Task: estimate the DFT (LDA) result for C18H10Cl2O2S2 (P-1) (at 4 GPa) (remark: doubtful).
Answer: effective mass of electrons 4.26 m_0

Q: What does DFT-r2SCAN give for BaCaBiBr (R-3m)?
A: The effective mass of electrons is 0.67 m_0.

Q: What does DFT-HSE06 give for the cesium manganese bromide CsMnBr3 (Pm-3m)?
A: The effective mass of electrons is 0.27 m_0.

Task: estimate the DFT-r2SCAN result for Sc2GeSe4 (P-1).
Answer: effective mass of electrons 0.66 m_0

Q: What does r2SCAN+rVV10 give for the magnesium mercury zinc selenide MgHg2Zn2Se5 (R3m)?
A: The effective mass of electrons is 0.06 m_0.

Task: estimate the DFT-r2SCAN result for Ga2BN3 (Imm2) (at 5 GPa).
Answer: effective mass of electrons 0.30 m_0

Task: estimate the rVV10 result for C7H8N4Te (P21).
Answer: effective mass of electrons 4.66 m_0

Q: What does DFT-r2SCAN give for the calcium tungsten oxide Ca3WO6 (P21/c)?
A: The effective mass of electrons is 1.17 m_0.

Task: estimate the HLE16 result for the barium bismuth tantalum oxide Ba2BiTaO6 (C2/m) (biaxially strained by +1.5% in the (010) plane) (remark: doubtful).
Answer: effective mass of electrons 0.62 m_0

Task: estimate the rev-vdW-DF2 result for h-BN (P63/mmc) (ε_[1-100] = +1%, uniaxial).
Answer: effective mass of electrons 0.52 m_0

Task: estimate the MGGAC result for Cs4Ge2Cl4IBr3 (Amm2).
Answer: effective mass of electrons 0.32 m_0

Task: estimate the DFT-r2SCAN result for GaBN2 (P-4m2).
Answer: effective mass of electrons 0.46 m_0